Simulation summary

Formula, System, Theory, Remark, "E(0/-1) − E_V, with E_V of Ge [eV]"
regular Ge-Ge bond with added H near the interface of nitrided GeO2 on Ge(001), 1.1 Å on the germanium side of interface no. 2, HSE06, one site in one model; a metastable level; the passivant doesn't stay bonded at the defect; the defect moves or rebonds away from this site; its depth differs with its charge; this method missed its lab check, 0.35